Calculated properties

## trigonal TaSiC<sub>2</sub> [P3m1], silicon-site gallium (site 2 of 3), 1 of 12 replaced
PET-MAD-S 1.6 (machine-learned potential) results
substitution energy: 0.97 eV